Rb₄HgP₂ (R3̄m) by GAM -> bulk modulus 14 GPa
ZnFeSb (P4/nmm) by PET-OMat-S (machine-learned potential) -> bulk modulus 100 GPa